Computed values

With DFT (PBEsol), we obtain for the band of the skeletal bend at CH bonded to two C and Hf (mixed with the skeletal bend at C bonded to three C and Hf; Hf-C stretch of C bonded to three C and Hf; the 3rd highest in wavenumber of 3 such; 2 modes per cell) at the reacting site after the step O-H* + Hf(MeCp)2Me(OMe) → O-Hf(MeCp)2Me* + MeOH on low-cristobalite SiO₂(101) (single-silanol coverage: 4.9 nm⁻²) (1.6 nm² surface cell) (remark: not checked against measurements; the product may have lower forms; rough, from few k-points) an infrared intensity (per cell, summed over both in-plane directions) of 13 km/mol.

Calculations on an As substitutional on Si paired with a Mg substitutional on Si in 4H-SiC (4H polytype, charge -1, on the Si site with 4 C at 1.88 to 1.89 Å, atom: As with 4 C at 1.85 to 1.94 Å, part of the defect) with r²SCAN ΔSCF (remark: such values missed their lab check) yield a core-level As 3d binding-energy shift (relative to As on Si's site at charge +1) of -0.96 eV, an initial-state part of the As 3d shift (relative to As on Si's site at charge +1) of -0.96 eV and a final-state (screening) part of the As 3d shift (relative to As on Si's site at charge +1) of 0.00 eV.

With HSEsol, we obtain for a Hf substitutional on La paired with the O self-interstitial in hexagonal La₂O₃ (P-3m1, trigonal) (most favourable atomic arrangement for each defect charge) (remark: not checked against measurements) a lowest principal value of the elastic dipole (positive if it expands the crystal) (charge -1, Fermi level at the valence band top) of 0.1 eV, a middle principal value of the elastic dipole (positive if it expands the crystal) (charge -1, Fermi level at the valence band top) of 0.1 eV and a highest principal value of the elastic dipole (positive if it expands the crystal) (charge -1, Fermi level at the valence band top) of 8.5 eV.

Calculations on interstitial O₂ in a-InGaZnO₄ (averaged over sites neighbouring voids) with r²SCAN + transition-state theory (remark: a learned potential made the glass; not checked against measurements; it may sooner change its charge at most sites; a lower hop is often missed; one hop doesn't show how mobile it is) yield a log10 of the lowest-barrier hop's rate per second (charge 0, O2 moves to another place, at 100 °C) of -13.9, a log10 of the lowest-barrier hop's rate per second (charge 0, O2 moves to another place, at 250 °C) of -6.5 and a log10 of the lowest-barrier hop's rate per second (charge 0, O2 moves to another place, at 400 °C) of -2.3.

With r²SCAN on r²SCAN+rVV10 geometries, we obtain for the reaction Si-O + NH3 → Si-NH2 + H-O of one molecule with one Si-O bond in a-Zn₂SiO₄ (for cleavage of an individual 1.6 Å Si–O bond chosen for a low-lying transition state, target Si bearing 4 O, departing O shared by 1 Si and 1 Zn, bridging angle 109°) (remark: the same calculation in r2SCAN+rVV10 missed its lab check on reaction energies; a learned potential made the glass; other bonds change too; the search is unsure in glasses with a metal; includes a lasting rearrangement of the glass) a reaction energy (from the free gas and the empty glass, negative if favourable) of -0.03 eV.

With DFT (r2SCAN), we obtain for an ordinary Si–O bond near the interface between the SiO₂ film and the polar surfaces of 4H-SiC (1.7 Å into the amorphous SiO2 from interface 1, the Si face, (0001), of 4H-SiC against SiO2, total charge 0, reaction: among the atoms of Si-O + HF, a step that breaks F-H and forms Si-F and O-H) (remark: one path at one site in one model; a more direct path may be much lower; not checked against measurements) an energy of the transition state relative to the neutral site alone and HF in the gas of 1.38 eV.

With optB88-vdW//rev-vdW-DF2, we obtain for Rh(CH₂CHCH₂)(CO)₂ on Al/Rh-terminated RhAl(110) with 2.0 preadsorbed CH₂CHCH₂ per nm² (supercell area of 1.01 nm²) (remark: the same calculation in rev-vdW-DF2 missed its lab check on clean surfaces) an adsorption energy (negative if bound) of -2.79 eV and a change in adsorption energy from the clean surface (positive if weaker) of 0.11 eV.

With PBEsol ΔSCF on r²SCAN+rVV10 geometries, we obtain for a C atom (bonded to O and 2 C, and to Cu of the surface; one of 2 alike) of intact adsorbed acetylacetone (enol) on pristine copper (100) substrate (surface concentration Γ = 0.99 nm⁻²) (remark: its lab check passed, but had no case like this) a core-level C 1s binding energy (from the Fermi level, calibrated to one measured line) of 285.21 eV.

Calculations on Ca on Si's site in MoSi2 (I4/mmm) with DFT (r2SCAN) yield a Bader charge of Ca of 1.10 e, a magnetic moment of Ca of 0 μB, a relaxation volume of 13.3 Å³, a shortest Ca-Mo distance of 2.69 Å and a shortest Ca-Si distance of 2.71 Å.

Calculations on Mg and Si co-doped wurtzite AlN (16.7% and 16.7% of cation sites, respectively) ((0001) film under 0% biaxial strain, one quasirandom Al₃₂Mg₈Si₈N₄₈ supercell, lowest of the unconstrained polarization-reversal paths found, 48 f.u. reversed) with r²SCAN+rVV10 (remark: not checked against measurements) yield a switching barrier of 87.0 meV per formula unit.

Calculations on the rupture of the Si–N bond of SiH(OH)₂-NHSiH₃ (a molecular model of silicon nitride) by the HF₂⁻ anion together with the NH₄⁺ cation in water (3 additional explicit water molecules, 1 M preassociated etchant, alternative associative pathway, not the lowest path found) with ωB97M-V/SMD//B3LYP-D4 (remark: this method missed its lab check; ωB97M-V's Si-N barriers are far below those from measured etch rates) yield a Gibbs energy barrier at 25 °C (largest rise from the reactants or any minimum reached first) of 52.3 kJ/mol.

Calculations on the deprotonation of aqueous [Au(C₂H₃N₃)(H₂O)₃]³⁺ to give [Au(C₂H₃N₃)(OH)(H₂O)₂]²⁺ and H⁺ (ligand, in any protonation state: 1,2,4-triazole) with PBE0-D3(BJ)/SMD//B3LYP-D4 with no outer waters and a literature proton hydration energy (remark: the same calculation in ωB97M-V/SMD missed its lab check; the method's mean absolute error on like measurements is 4.1 log units) yield a pKa at 25 °C of -15.4.

With binary-encounter-Bethe (BEB) theory on G0W0 levels//ωB97X-D3(BJ), we obtain for gaseous RhH(PF3)2 (name: hydridobis(trifluorophosphine)rhodium) (remark: not checked against measurements) an electron-impact ionization rate coefficient (Maxwellian electrons, kT = 2 eV) of 5.3e-16 m³/s, an electron-impact ionization rate coefficient (Maxwellian electrons, kT = 3 eV) of 3.6e-15 m³/s, an electron-impact ionization rate coefficient (Maxwellian electrons, kT = 5 eV) of 2.2e-14 m³/s and an electron-impact ionization rate coefficient (Maxwellian electrons, kT = 10 eV) of 1.1e-13 m³/s.

With LAK on r²SCAN geometries, we obtain for a Zn atom (bonded to 4 O and 1 H; to 4 O without the defect; 2.18 Å from the defect) at an O vacancy with one H 2.6 Å away (charge -1; as H on metal; the missing O was bonded to 3 In and 1 Zn; the metals nearest to the vacant site are In at 1.8 Å, Zn at 2.3 Å, In at 2.3 Å, In at 2.6 Å and Zn at 2.8 Å) in amorphous phase of In-Ga-Zn-O with 2:1:3 cation stoichiometry (remark: such values missed their lab check; a learned potential made the glass; it may ionize in a larger cell; metals trap two of the electrons, and in HSE06 such forms are almost never as stable as charge +1) a quadrupole coupling C_Q of ⁶⁷Zn of -14.7 MHz.

With ωB97M-V/SMD//B3LYP-D4, we obtain for HF₂⁻-induced splitting of Ge(OGeH₃)₂(OH)-OGeH₃ (GeO₂ model cluster) at its Ge–O bond under aqueous conditions (3 additional explicit water molecules, 1 M etchant, associative mechanism) (remark: this method missed its lab check; the vibrations don't confirm a saddle) an electronic energy of the second transition state relative to the separated reactants (H transfer) of -56.7 kJ/mol.

Calculations on a dangling bond on an N atom bonded to two Si and one Ga, near Si₃N₄/polar-GaN interfaces (interface 1, GaN (0001) (Ga face)/amorphous Si₃N₄, d = 1.4 Å into the Si₃N₄) with hybrid DFT (HSE06) (remark: one site in one model; the carrier is trapped on other atoms nearby; this method missed its lab check) yield a transition level above valence band of GaN (0/-1) of 1.25 eV.

With DFT (r2SCAN), we obtain for RuSi (Pm-3m, cubic) (sheared along [001] on the (110) plane with hydrostatic pressure held at 8 GPa, remaining stresses relaxed, stress and strain referenced to the hydrostatically compressed crystal) (remark: past the first instability in r2SCAN) a true shear stress (at 14% shear strain) of 14.9 GPa, a true shear stress (at 17.5% shear strain) of 17.6 GPa, a true shear stress (at 21% shear strain) of 19.1 GPa, a true shear stress (at 24.5% shear strain) of 19.8 GPa, a true shear stress (at 28% shear strain) of 20.1 GPa and a true shear stress (at 31.5% shear strain) of 20.0 GPa.

With r²SCAN+rVV10//rev-vdW-DF2, we obtain for the reaction Pt(CH3)3(Cp)* → Pt(CH3)2(Cp)* + CH3* on Si-terminated PtSi(011) (axes b < a < c) precovered with 3.8 CH3 per nm² (supercell area of 1.58 nm²) (remark: the same calculation in rev-vdW-DF2 missed its lab check on clean surfaces' barriers; the saddle is mainly another motion than the bond's breaking; it binds differently on the clean surface) an energy of the transition state less that on the clean surface, both relative to the gas of -0.32 eV.

With DFT (r2SCAN), we obtain for an O atom (bonded to 1 In and 3 Ga; to 1 In and 2 Ga without the defect; 2.74 Å from the defect) at an O vacancy (charge +2; the missing O was bonded to 3 Ga; nearest metals Ga at 1.9 Å, Ga at 2.2 Å, Ga at 2.6 Å, In at 2.8 Å and Ga at 3.1 Å) in amorphous In-Ga oxide (In:Ga = 1:2) (remark: such values missed their lab check; a learned potential made the glass; includes a lasting rearrangement of the glass) a quadrupole coupling C_Q of ¹⁷O of 3.23 MHz and a field-gradient asymmetry η of 0.36.

Calculations on an ordered monolayer of the carboxylic acid C13H10O2 (R-COOH → RCOO* + H*, R = biphenyl-4-yl, H* on a surface anion) on bare wurtzite ZnO(10-10) (2.98 molecules per nm², 1 per cell) with r²SCAN+rVV10 on rev-vdW-DF2 geometries (remark: this kind of calculation missed its lab check; such changes were mostly too negative) yield a change in work function on coating (the step in the vacuum level, with no band bending) of -1.06 eV.

Calculations on Al(CH2CHCH2)(CH3)2 adsorbed on Al-terminated Ni2Al3(10-11) with rev-vdW-DF2 yield a zero-point energy change on adsorption of -0.03 eV, a net Bader charge on the adsorbate of -1.84 e, a work function change on adsorption (one adsorbate per 1.21 nm²) of 0.07 eV and a highest harmonic wavenumber of the adsorbate of 2997 cm-1.

With DFT (r2SCAN), we obtain for Cd on Ir's site in IrSi (Pnma) a Bader charge of Cd of 0.38 e, a magnetic moment of Cd of 0 μB, a relaxation volume of 7.6 Å³, a shortest Cd-Si distance of 2.58 Å and a shortest Cd-Ir distance of 2.76 Å.

Calculations on [VO(C₆H₄O₂)(OH)₂]⁻ dissolved in water (square pyramidal, singlet, ligand bound by 2 phenolic O; ligand, in any protonation state: catecholate) with ωB97M-V/SMD//B3LYP-D4 with 12 explicit outer waters yield a total intrinsic atomic orbital charge on the outer waters of -0.21 e.

Calculations on an isolated [001] wire in vacuum, 0.49 nm in diameter, of Ta₂Si (I4/mcm, tetragonal) (6 atoms/cell, cell formula Ta₄Si₂, 300 K, I ∥ wire axis) with DFT (r2SCAN) (remark: not checked against measurements; magnetic here, unlike the bulk, perhaps spuriously; another spin state competes) yield a ballistic conductance (Fermi level shifted by -0.2 eV) of 1.52 G₀, a ballistic conductance (Fermi level shifted by -0.1 eV) of 0.834 G₀, a ballistic conductance (Fermi level shifted by +0.1 eV) of 0.925 G₀ and a ballistic conductance (Fermi level shifted by +0.2 eV) of 1.11 G₀.

Calculations on N₂O* → N₂* + O* on Ir(111) at an hfac precoverage of 1.9 nm⁻² (1.61 nm² cell, hfac: hexafluoroacetylacetonate) with RPBE//rev-vdW-DF2 (remark: not checked against measurements) yield a reaction energy (each species adsorbed separately) of -2.45 eV.

Calculations on a free-standing 1.28 nm thick (0001) film of WC (P-6m2) (9 atomic layers, both faces W-terminated, with 6.8 N atoms/nm² adsorbed in an ordered layer on the top face) with RPBE on rescaled r²SCAN geometries yield a density of states at the Fermi level (per atom of the conductor) of 0.324 states/(eV atom).

Calculations on an O atom (bonded to 1 In and 2 Ga at 1.84 to 2.23 Å) in amorphous ternary oxide containing indium and gallium in a mole ratio of 1 to 5 (pristine structure from quench run 8) with LAK on r²SCAN geometries (remark: such values missed their lab check; a learned potential made the glass) yield a quadrupole coupling C_Q of ¹⁷O of 6.02 MHz.

With ωB97M-V//ωB97X-D3(BJ), we obtain for the gas-phase protolysis MoOCl4 + CH3CH2OH → MoO(CH3CH2O)Cl3 + HCl a Eckart tunneling factor at the highest transition state (100 °C) of 1, a Eckart tunneling factor at the highest transition state (200 °C) of 1, a Eckart tunneling factor at the highest transition state (300 °C) of 1 and a Eckart tunneling factor at the highest transition state (400 °C) of 1.

With r²SCAN+rVV10//rev-vdW-DF2, we obtain for the reaction Al(iPr-amd)Cl* → AlCl* + iPr-amd* on Al/Cu-terminated η2-CuAl(001) (axes b < c < a) (iPr-amd: N,N'-diisopropylacetamidinate) (remark: the same calculation in rev-vdW-DF2 missed its lab check; DFT didn't follow the whole path) an activation barrier from the adsorbed reactant of 1.53 eV.

Calculations on an In atom (bonded to 5 O; to 6 O without the defect; 2.79 Å from the defect) at an O vacancy (charge 0; the missing O was bonded to 4 In; nearest metals In at 1.8 Å, In at 1.9 Å, In at 2.3 Å, In at 2.8 Å and Zn at 3.8 Å) in amorphous phase of In-Ga-Zn-O with 3:1:1 cation stoichiometry with HSE06 on r²SCAN geometries (remark: such values missed their lab check, which had only other elements; a learned potential made the glass; the structure isn't a minimum in HSE06; includes a lasting rearrangement of the glass) yield a quadrupole coupling C_Q of ¹¹⁵In of 377 MHz.

Calculations on Hg on Ge's site in diamond-cubic Ge (Fd-3m) (in its lowest form at each charge) with DD-r²SCAN yield a relaxation volume (charge -2, Fermi level at the valence band top) of 12.1 Å³, a relaxation volume (charge -2, Fermi level at the conduction band bottom) of -3.3 Å³, a slope of the formation energy with tensile biaxial strain in the (001) plane (charge -2, Fermi level at the valence band top) of -73 meV/% and a slope of the formation energy with tensile strain under uniaxial stress along [110] (charge -2, Fermi level at the valence band top) of -36 meV/%.

With HSE06 ΔSCF on r²SCAN+rVV10 geometries, we obtain for a Cl atom (bonded to Ta; accepting 2 H bonds from O; one of 5 alike) of intact adsorbed TaCl5 on β-Si₃N₄(0001) (6.0 OH/nm², 6.0 NH/nm²) (surface concentration Γ = 0.67 nm⁻²) (remark: not checked against measurements; the surface is metastable, as it has a lower form; a bond of the surface opens) a core-level Cl 2p3/2 binding-energy shift (relative to Cl bonded to Ta in gaseous TaCl5, a mean over 5 such atoms) of -1.83 eV.